First-principles data

r²SCAN run on hafnium nitride Hf11N12 [R-3m] finished: bulk modulus = 256 GPa
r²SCAN run on TaFe4Si [Cmc21] finished: volume = 12.6 Å³/atom
r2SCAN+U run on strontium manganese fluoride SrMnF6 [R-3] (remark: the magnetic order is undecided) finished: largest atomic moment = 2.50 μB, magnetisation = 0.30 T, lead of parallel spins over the best other order = 0.0 meV per magnetic atom
HSE06 run on Y7O7Te2Cl2F [R3m] finished: computed band gap = 1.49 eV
r2SCAN+U run on magnesium manganese molybdenum oxide MgMn2MoO6 [R-3m] finished: volume = 11.0 Å³/atom
r²SCAN run on KSr5Ru3Ta2O18 [R3] finished: formation energy = -2.48 eV/atom
r²SCAN run on ReB2 [P63/mmc] finished: formation energy = -0.42 eV/atom
r²SCAN run on ordered Zr0.75Ti0.25B2 [P6/mmm] finished: volume = 9.8 Å³/atom
r2SCAN+DMFT on the frontier bands at 600 K run on zircon-type yttrium chromate(V), bands: r2scan, kelvin: 600 finished: instantaneous local moment along one axis by DMFT on the frontier bands = 1 μB
r²SCAN run on MgZnMo2N4 [P-3m1] finished: magnetic moment = 0.00 μB/atom
r²SCAN run on Mo2B2O9 [P21/c] finished: magnetic moment = 0.00 μB/atom
r²SCAN run on thallium titanium oxide Tl4TiO4 [P4/mbm] finished: magnetic moment = 0.00 μB/atom
r²SCAN run on platinum pernitride (PtN2) [Pa-3] finished: formation energy = 0.35 eV/atom
r2SCAN+rVV10 run on Sn(OH)Br [I-4] finished: magnetic moment = 0.00 μB/atom
r2SCAN+U run on vanadium oxide V7O12 [R3c] finished: shear modulus = 69 GPa, Young's modulus = 182 GPa
PET-OMat, harmonic, on a structure that the potential relaxed and DFT didn't run on nickel aluminum oxide Ni2Al2O5 [Pmma] finished: lowest optical phonon at Γ (negative if imaginary) by a learned potential = 37 cm⁻¹, highest phonon at Γ without the LO shift by a learned potential = 804 cm⁻¹, lowest phonon among the waves that double the cell (negative if imaginary) by a learned potential = 19 cm⁻¹, most imaginary phonon (negative, or 0 if there is none) by a learned potential = 0 cm⁻¹, top of the phonon spectrum by a learned potential = 855 cm⁻¹, mean phonon frequency by a learned potential = 402 cm⁻¹
r²SCAN run on Mn-Fe-Ir compound Mn3FeIr2 [Amm2] finished: bulk modulus = 169 GPa
r²SCAN run on bismuth oxide (Bi2O3) [I213] finished: density = 8.54 g/cm³, energy above competing phases = 93 meV/atom, cohesive energy = 3.78 eV/atom [experiment: Bi2O3 (monoclinic, P21/c): density 9200 kg/m³, cohesive energy 3.573 eV per atom (0 K)]
HSE06 run on Li15Mn4O(PO4)3P4 [P-42m] finished: formation energy = -1.85 eV/atom
r2SCAN+rVV10 run on Ca8As5S [I-4] finished: magnetic moment = 0.00 μB/atom
HSE06 run on TeSeO4 [Pmc21] finished: computed least direct gap = 4.20 eV
HSE06 run on Cs2ErInBr6 [Fm-3m] (remark: 4f levels left out) finished: computed least direct gap = 3.50 eV, computed band gap with spin-orbit coupling = 3.44 eV
r²SCAN run on Ca4SiO2 [P2/m] (remark: the magnetic order is undecided) finished: magnetic moment = 0.03 μB/atom
r²SCAN run on ruthenium copper silicide Ru2CuSi [Fm-3m] finished: magnetic moment = 0.00 μB/atom